Fe3Co4 (I4/mmm), V(Co)^0 defect (14-fold site), 35-atom host supercell / GGA-PBEsol / DOS within ~0.4 eV of E_F: 0.787 states/eV per atom / spin polarization near the Fermi level: -55.38 % / total spin magnetic moment of the cell: 72.45 μB / highest spin moment of any atom: 2.756 μB
RuCoCu2Al6 (P3m1), V(Cu)^0 defect (next to 8 Al and 3 Co), 30-atom host supercell / GGA-PBEsol / DOS within ~0.4 eV of E_F: 0.402 states/eV per atom
CaAgZn4 (F-43m), Ca(Ag)^0 defect, 24-atom host supercell / LDA+SOC / DOS within ~0.4 eV of E_F: 0.369 states/eV per atom
SrAg6Sn2 (P4/mmm), V(Sr)^0 defect, 36-atom host supercell / BEEF-vdW / DOS within ~0.4 eV of E_F: 0.340 states/eV per atom